Computed values

Hg3Te4Zn (I-42m, no. 121), Cd_{Hg} defect (site 1 of 2), 1 in 12 | SCAN (remark: doubtful: it includes the strain energy of another functional's geometry) | energy of substitution -0.65 eV
A15 Cr3Ir, Pt_{Ir} defect, 1 in 8 | r2SCAN+SOC | energy of substitution 0.28 eV
Al4CoGe2Sc2 (I4/mmm, no. 139), Si_{Ge} defect, 1 in 8 | PBEsol | energy of substitution 0.14 eV
CdIn2O4 (I41/amd, no. 141), Na_{Cd} defect, 1 in 4 | BLYP (remark: doubtful: it includes the strain energy of another functional's geometry) | energy of substitution 0.60 eV
AgAs3Ca2Cu4 (C222, no. 21), Si_{As} defect (4-fold site), 1 in 9 | PBEsol | energy of substitution 0.33 eV
BaLa2O4 (Fd-3m, no. 227), Sr_{Ba} defect, 1 in 4 | r2SCAN | energy of substitution 0.01 eV
A15 Nb3Si, Sb_{Si} defect, 1 in 8 | HSE06 | energy of substitution 0.16 eV
Ge2Hf (P3212, no. 153), Ta_{Hf} defect, 1 in 9 | r2SCAN+SOC (remark: doubtful: it includes the strain energy of another functional's geometry) | energy of substitution 0.56 eV
NaCl-type SeSn, W_{Sn} defect, 1 in 16 | PBEsol (remark: doubtful) | energy of substitution 3.25 eV
Nb5Se4 (I4/m), Li substituting for Nb (7-fold site), 1 in 15 | optB88-vdW (remark: doubtful: it includes the strain energy of another functional's geometry) | energy of substitution -1.07 eV
AgC4N3 (Ima2, no. 46), Pt_{Ag} defect, 1 in 6 | MACE-MPA-0+D3(BJ) (machine-learned potential) | energy of substitution 1.39 eV
Si-III, Ga_{Si} defect, 1 in 64 | LDA (remark: doubtful: it includes the strain energy of another functional's geometry) | energy of substitution 0.26 eV
cubic perovskite Cl3CsMn, Sr_{Mn} defect, 1 in 8 | r2SCAN | energy of substitution -3.15 eV
CaCdHP (P63mc, no. 186), Sc_{Ca} defect, 1 in 8 | optB86b-vdW (remark: doubtful: it includes the strain energy of another functional's geometry) | energy of substitution 1.34 eV
Au2MgYZn2 (P-3m1, no. 164), Ga_{Zn} defect, 1 in 12 | r2SCAN | energy of substitution -0.23 eV
antiperovskite InNSc3, Be_{In} defect, 1 in 8 | PBEsol | energy of substitution 1.75 eV
Mg2Pb3S3Se2 (C2/m), Br substituting for S (next to 3 Mg and 3 Pb), 1 in 9 | r2SCAN | energy of substitution 0.73 eV
thortveitite-type In2O7Si2, Mn_{In} defect, 1 in 6 | r2SCAN+rVV10 | energy of substitution 0.07 eV
HfTe3 (P21/m, no. 11), Ta_{Hf} defect, 1 in 8 | rVV10 | energy of substitution 1.40 eV
Cd4Hg3SeTe6 (P1, no. 1), As_{Te} defect (site 3 of 6), 1 in 12 | PBEsol | energy of substitution 1.18 eV
Al2Cu3GaSe6 (C2, no. 5), Co_{Al} defect (site 1 of 3), 1 in 8 | GAM (remark: doubtful: it includes the strain energy of another functional's geometry) | energy of substitution 1.22 eV
Bi4Se7Si (P-3m1, no. 164), Ge_{Bi} defect (site 1 of 2), 1 in 12 | rVV10 | energy of substitution 0.46 eV
Sc3ZnAl3Ge2 (P31m), Ga substituting for Ge, 1 in 6 | SCAN+rVV10 (remark: doubtful: it includes the strain energy of another functional's geometry) | energy of substitution 0.22 eV
BaZn2GeSi (I4mm), La substituting for Ba, 1 in 5 | rVV10 | energy of substitution 0.00 eV